Calculated properties

[HISS+SOC] ZrO2 in C2/m, (010) surface, 7.4 Å film: electron affinity = 1.97 eV [experimental value: ZrO2 (phase not stated): electron affinity = 2.07 eV]
[HISS] Zr2TiO6 in P42/mnm, (100) surface, 9.5 Å film: electron affinity = 3.81 eV
[HSE] CsScCdCl6(11-20) surface in P312, trigonal, 13.3 Å thin film: electron affinity = 3.31 eV
[r2SCAN+rVV10] TlCuSe in P4/nmm, tetragonal, 2D slab, 1L: electron affinity = 2.39 eV